DFT results

## RuAl (space group Pm-3m), one I atom captured by the Ru monovacancy, I next to 7 Ru and 7 Al, one Al atom moved from its own site to a site of Ru, including the vacancy's formation, I taken from I2 gas, removed Ru referred to the pure element
RPBE on rescaled r2SCAN geometries results
remark: not checked against measurements
energy of solution ΔE_sol (ZPE not included): 4.17 eV
dissolution energy with r2SCAN zero-point correction: 4.20 eV

## Pd2Si (space group P-62m), substitutional K on the Si site, the lowest of the inequivalent sites
optB86b-vdW on r2SCAN geometries results
remark: not checked against measurements
solution energy of K relative to bulk K and bulk Si: 3.54 eV